Simulation summary

When monoclinic TiPt$_{2}$Cu$_{2}$ intermetallic in C2/m, monoclinic is calculated with r²SCAN, the bulk elastic modulus is 207 GPa. We ran r²SCAN on Mg7In in I4/mmm and found that its bulk elastic modulus is 42 GPa. When NaSb3F10 in P63 is calculated with r²SCAN, the bulk elastic modulus is 22 GPa. When tetragonal YCu$_{4}$ intermetallic in I4/mmm, tetragonal is calculated with r²SCAN, the bulk elastic modulus is 110 GPa. When V2Co3Zn2 in R-3m is calculated with r²SCAN, the bulk elastic modulus is 165 GPa. When monoclinic AgV$_{2}$(PO$_{4}$)(P$_{2}$O$_{7}$) in C2/c, monoclinic is calculated with r²SCAN+U, the bulk elastic modulus is 107 GPa. When monoclinic lanthanum zinc germanide La$_{3}$Zn$_{2}$Ge$_{4}$ in C2/m, monoclinic is calculated with r²SCAN, the bulk elastic modulus is 77 GPa. We ran r²SCAN+U on Fe(SeO4)F in C2/c and found that its bulk elastic modulus is 59 GPa. When AgZnCoF6 in Cc is calculated with r²SCAN+U, the bulk elastic modulus is 55 GPa. We ran r²SCAN on tetragonal lanthanum iridium gallium silicide LaIr$_{2}$GaSi in I4mm, tetragonal and found that its bulk elastic modulus is 142 GPa. When NiPo in P63/mmc is calculated with r²SCAN, the bulk elastic modulus is 96 GPa. When Mn3WO6 in R3 is calculated with r²SCAN+U, the bulk elastic modulus is 144 GPa.